Compound & Space group & Functional & Remark & Relative total energy (Pcca phase taken as zero) [meV per atom] \\
\hline
LiHS & Pmc21 & MS2 & doubtful: it includes the strain energy of another functional's geometry & -0.040 \\